Computed values

* amorphous GeS2, one HCl molecule: transition-state theory on r2SCAN on r2SCAN+rVV10 geometries (remark: not checked against measurements; a learned potential made the glass; for the intact gas, which may also react with the glass; may be too low, as a cell with no path isn't counted; uncertain by an order of magnitude or more; a real film may be far more permeable; in some cells the top is approximate, as no saddle converged) log10 of the permeability in mol/(m s Pa) (dilute gas, 200 °C, median over 4 cells) -22.3, log10 of the permeability in mol/(m s Pa) (dilute gas, 400 °C, median over 4 cells) -20.1